First-principles data

non-crystalline InGaZnO4 formed by cooling at 3 kelvin per picosecond, Zn atom (neighbours O at 1.89, 1.94, 2.11 and 2.13 Å; nearest metal Ga at 2.73 Å; 3.78 Å from the defect) at an O vacancy (charge +2; the missing O was bonded to 2 Ga and 1 Zn; nearest metals Ga at 1.9 Å, Zn at 1.9 Å, Ga at 2.0 Å, Zn at 3.2 Å and Zn at 3.3 Å) by HSE06 on r2SCAN geometries (remark: such values missed their lab check; a learned potential made the glass) → ⁶⁷Zn quadrupolar coupling constant C_Q -27.9 MHz, EFG asymmetry parameter η 0.76